At the GGA-PBEsol level, orthorhombic CdH2F4 [#70] shows a GH of 21.96 GPa, a VRH Young's modulus of 59.69 GPa, a Hill-averaged Poisson ratio of 0.359, an aggregate compressional wave velocity VP of 4.783 km/s and a transverse wave speed cT in a polycrystalline solid of 2.241 km/s.